DFT results

Q: What does EAM (force field) give for MoSi2-type Au2Al (space group I4/mmm) (+3% biaxial strain in the (110) plane, other dimensions held) (remark: without LO-TO splitting)?
A: The highest phonon wavenumber at q = 0 (without LO–TO splitting) is 199 cm^-1.